DFT results

LAK predicts that substitutional Bi on the Sn site in SnS₂ (I4̄2d, no. 122) (1 in 10) has a total spin magnetic moment of the cell of 1 μB and a maximum atom-resolved spin moment of 0.158 μB.
PBEsol predicts that neutral antisite As on the Zn sublattice in ZnFrAs (P6₃/mmc, no. 194) (24-atom cell) (remark: doubtful) has a total spin magnetic moment of the cell of 0.333 μB and a maximum atom-resolved spin moment of 0.048 μB.
rMS-RPBEl predicts that substitutional O on the Cl site in K₄HClBr₂ (P2/m, no. 10) (1 in 4) has a total spin magnetic moment of the cell of 1 μB.
PBEsol gives a neutral Br vacancy in Li2HgBr4 (P-42m) (28-atom cell) a total spin magnetic moment of the cell of 0.926 μB and a maximum atom-resolved spin moment of 0.267 μB.
HSE06 gives a neutral Mg vacancy (site 3 of 3) in AlGaMg₃N₄ (Cc, no. 9) (36-atom cell) (remark: doubtful) a total spin magnetic moment of the cell of 2 μB.
PBEsol+SOC gives substitutional Hf on the Zn site in chalcopyrite ZnSiAs₂ (I4̄2d, no. 122) (25% Hf) (remark: doubtful) a total spin magnetic moment of the cell of 0.172 μB and a maximum atom-resolved spin moment of 0.050 μB.
PBEsol predicts that neutral antisite I on the Cu sublattice in a sheet of CuI (36-atom cell) (remark: doubtful: the moment doesn't fit the electron count, so bands are partly filled on this k-mesh) has a total spin magnetic moment of the cell of 0.718 μB and a maximum atom-resolved spin moment of 0.275 μB.
rVV10 predicts that substitutional Cr on the Se site (site 1 of 2) in epsilon-InSe (P6̄m2, no. 187) (1 in 16) has a total spin magnetic moment of the cell of 4 μB and a maximum atom-resolved spin moment of 3.864 μB.